Computed values

InAsS4 [I-4]; PBEsol; enthalpy of formation: -0.20 eV per atom
CdZn3Te4 [P-43m]; BLYP; enthalpy of formation: -0.55 eV per atom
TiTa3Nb2C3 [P3m1]; HSE06 (remark: doubtful: it includes the strain energy of another functional's geometry); enthalpy of formation: -0.74 eV per atom
MgTaN2 [I41/amd]; MACE-MPA-0 (machine-learned potential); enthalpy of formation: -1.16 eV per atom
GaAlP2 [Pmm2]; r²SCAN+D3(BJ)-ATM; enthalpy of formation: -0.62 eV per atom
Cs2SiCl5Br [I4mm]; SCAN; enthalpy of formation: -1.76 eV per atom
Sr2Ag4Ga2SnSi [C2]; r²SCAN+D3(BJ)-ATM; enthalpy of formation: -0.30 eV per atom
SrLaAgSeTe2 [Cmcm]; HSE06; enthalpy of formation: -1.57 eV per atom
Au2CdZn3AlGaS8 [P1]; r2SCAN; enthalpy of formation: -0.78 eV per atom
KZn4P2As [P4/mmm]; PBEsol+SOC; enthalpy of formation: -0.26 eV per atom
CaIn2S3O [Cm]; SevenNet-0 (machine-learned potential); enthalpy of formation: -1.19 eV per atom
Ni2Ag2SnSb [P4mm]; MACE-MPA-0 (machine-learned potential); enthalpy of formation: 0.01 eV per atom